{"compound": "hafnium silicate", "space_group": "I41/amd, no. 141", "system": "Cl interstitial defect (Cl(i))", "method": "r²SCAN", "remark": "the spin is unsure; a lower state may be missing; this charge state isn't settled", "on-site magnetic moment of Cl in the +4 charge state, integrated over the PAW sphere [Bohr magnetons]": 0.28, "on-site magnetic moment of Cl in the 0 charge state, integrated over the PAW sphere [Bohr magnetons]": 0.30}
{"compound": "hexagonal La2O3", "space_group": "P-3m1", "system": "interstitial Cl", "method": "r²SCAN", "remark": "the spin is unsure; a lower state may be missing; the guest may have taken a host atom's site; this charge state isn't settled", "on-site magnetic moment of Cl in the +2 charge state, integrated over the PAW sphere [Bohr magnetons]": 0.00, "on-site magnetic moment of Cl in the 0 charge state, integrated over the PAW sphere [Bohr magnetons]": 0.01}